Calculated properties

| Compound | Space group | Case | Method | Na Bader charge [e] | Na magnetic moment [μ_B] | Ω_rel [Å^3] | Shortest sodium-silver distance [angstrom] |
|---|---|---|---|---|---|---|---|
| Ag | Fm-3m | Na on Ag's site | r²SCAN | 0.77 | 0 | 3.5 | 2.93 |